## Ta3Mo3CN3 (space group P4mm, #99), molybdenum-site vanadium (next to 2 N), 1 of 12 replaced
r²SCAN results
average DOS within approximately ±0.4 eV of the Fermi level: 0.415 states/eV per atom